Computed values

formula & space group & case & method & result \\
\hline
HfAuCuZn & F$\bar{4}$3m, #216 & - & PET-OMat-S (machine-learned potential) & average volume per atom 16.4 Å³/atom \\
TiIrHgAl & F-43m & - & DFT (PBEsol) & average volume per atom 15.8 Å³/atom \\
MgCd$_{2}$Zn$_{2}$O$_{5}$ & R3m, #160 & (10$\bar{1}$0) plane strained biaxially by +1% & r²SCAN+rVV10 & average volume per atom 13.4 Å³/atom \\
Na$_{2}$CuBi & Cmcm, #63 & - & hybrid DFT (HSE06) & average volume per atom 26.1 Å³/atom \\
Cs$_{2}$K$_{2}$OI$_{2}$ & I4/mmm, #139 & - & SCAN & average volume per atom 40.0 Å³/atom \\
MgZn$_{3}$S$_{3}$Se & Amm2, #38 & - & DFT (r2SCAN) & average volume per atom 21.1 Å³/atom \\
Mo$_{2}$P$_{3}$ & P$\bar{6}$m2, #187 & (0001) plane strained biaxially by +2.25% & HISS & lowest zone-center optical phonon frequency (negative if imaginary) 153.0 cm^-1 \\
Au$_{2}$NiIn & I4/mmm, #139 & - & PET-OMat-S (machine-learned potential) & G$_{VRH}$ 14.70 GPa; VRH-averaged elastic modulus E 42.43 GPa; elastic modulus C$_{11}$ 134.6 GPa; elastic modulus C$_{12}$ 119.8 GPa; elastic modulus C$_{13}$ 120.8 GPa; elastic modulus C$_{33}$ 133.1 GPa \\
SnSi7 & P-4m2 & +2.4% biaxial strain in the (001) plane & PET-MAD-S 1.6 (machine-learned potential) & average lattice thermal conductivity at 300 K 44.76 W/m·K; lattice contribution to the thermal conductivity normal to the c axis at 300 K 55.13 W/m·K; c-axis lattice thermal conductivity at 300 K 24.00 W/m·K; Tr(κ$_{L}$)/3 at 300 K with zero isotopic mass variance 49.09 W/m·K \\
CaMgAu$_{2}$ & P4/mmm, #123 & - & hybrid DFT (HSE06) & elastic Debye temperature θ$_{D}$ 201.9 K \\
Y2Ru2Zn & Immm & - & MACE-MPA-0 (machine-learned potential) & G$_{VRH}$ 35.95 GPa; VRH-averaged elastic modulus E 96.21 GPa; Poisson's ratio (Hill) 0.338; v$_{L}$ (polycrystal) 4.491 km s⁻¹; transverse elastic wave velocity in the polycrystal 2.222 km s⁻¹; elastic Debye temperature θ$_{D}$ 272.2 K \\
La2RhSe & R-3m & - & hybrid DFT (HSE06) & DOS within ~0.2 eV of E$_{F}$ 0.539 states/eV per atom; Fermi-surface average of v$_{F}$ 4.803 10⁵ m/s \\
V2SSeTe2 & R3m & - & HLE17 & magnetization M 0.47 μB per atom \\
Ta$_{2}$Al$_{3}$ & C2/m, #12 & in the V$_{2}$Al$_{3}$ lattice & r²SCAN+SOC & DOS within ~0.2 eV of E$_{F}$ 0.361 states/eV per atom \\
Cs$_{2}$LaBiSe$_{4}$ & P2/m, #10 & - & vdW-DF-cx & m$_{e}$* 0.33 mₑ \\
Hf$_{2}$PdIn & P4/mmm, #123 & - & hybrid DFT (HSE06) & formation enthalpy -0.43 eV/atom \\